Calculated properties

Q: What does HSE06@PBE give for NaLaSn2O6 (No. 225) (at 12 GPa)?
A: The calculated smallest direct gap is 4.015 eV.

Task: estimate the PBE result for W4Mn2B (No. 227).
Answer: volume 13.5 Å³/atom